Sr3Ga3Ge2TaO14 in No. 150, Pb-on-Ga substitution, 1 of 6 replaced by hybrid DFT (HSE06) => calculated max. energy gap near EF 2.217 eV, calculated E_gap (HOMO-LUMO) 1.101 eV, total magnetic moment per cell 1 μB, maximum site-projected spin moment 0.189 μB
MgSn2O3 in No. 59, neutral Mg-site vacancy, 24 atoms per supercell by rVV10 => calculated max. energy gap near EF 0.379 eV, calculated E_gap (HOMO-LUMO) 0.000 eV